An O atom (bonded to 1 In and 2 Zn; 3.92 Å from the defect) at interstitial H (charge +1; as a hydroxyl; nearest metals In at 2.6 Å, In at 2.7 Å, In at 2.7 Å, Zn at 2.7 Å and Zn at 3.6 Å) in a-InGaZnO₄ (low density, 5.24 g/cc) was studied in r2SCAN (remark: not checked against measurements; a learned potential made the glass; without the cell's charged background, about 0.2 eV higher per unit of positive charge; with the core hole its sign may differ), where its O 1s XPS binding energy shift (initial-state approximation) referenced to the mean of all O sites in the defect-free film equals -0.51 eV and its initial-state chemical shift of the O 1s XPS binding energy from the same atom's defect-free value equals 0.23 eV.